Computed values

Crystal  Symmetry  System  Method  Remark  Result
Mg3ZnSTe3  R3m  -  DFT-PBEsol  -  harmonic mean of the directional hole effective masses 0.390 m_e; G_VRH 14.88 GPa; Young's modulus (Voigt–Reuss–Hill average) 40.06 GPa; C11 68.03 GPa; C12 36.27 GPa
SnHg3S4  P-43m, #215  +2% isotropic strain within the (001) plane  DFT (LDA)  doubtful: the gap is so narrow that the bands may be inverted  harmonic mean of the directional hole effective masses 1.108 m_e
Mg2Pb3S3Se2  Imm2, #44  at 8 GPa  DFT (r2SCAN)  -  harmonic mean of the directional hole effective masses 0.229 m_e
C3H9ClSi  P21/m  at 8 GPa  rVV10  -  harmonic mean of the directional hole effective masses 1.286 m_e
Mg3TeSe2  Immm  +2% biaxial strain in the (010) plane  DFT-PBEsol  -  harmonic mean of the directional hole effective masses 0.505 m_e; total energy per atom referenced to zero strain 6.506 meV atom⁻¹; half-trace of the in-plane stress tensor (compression negative) 2.283 GPa
Sr2SeI2  P-3m1, #164  -  DFT (LDA)  -  harmonic mean of the directional hole effective masses 0.656 m_e; median energy of optical transitions 6.113 eV
Ta2SnO6  C2/c  -4.5% biaxial strain in the (010) plane, other dimensions held  DFT (r2SCAN)  -  harmonic mean of the directional hole effective masses 0.913 m_e; half-trace of the in-plane stress tensor (compression negative) -14.99 GPa
Mg2PbSe2Te  Cmc21, #36  using the Mg2CdSe2Te cell parameters  LAK  -  harmonic mean of the directional hole effective masses 0.839 m_e
KSrSiO3F  P-6m2  -  DFT (LDA)  doubtful  harmonic mean of the directional hole effective masses 1.310 m_e
vacancy-ordered double perovskite cesium hexachloroplatinate  -  +1.6% [110] uniaxial strain  vdW-DF3-opt1  doubtful  harmonic mean of the directional hole effective masses 3.079 m_e
LaAlSe3  R-3c, #167  -  MS1  -  harmonic mean of the directional hole effective masses 0.355 m_e
Cs2TlCl5  I4mm, #107  +1.5% strain along [110], no Poisson relaxation  LAK  -  harmonic mean of the directional hole effective masses 2.119 m_e; total energy per atom referenced to zero strain 0.314 meV atom⁻¹; σ (uniaxial, tension positive) 0.295 GPa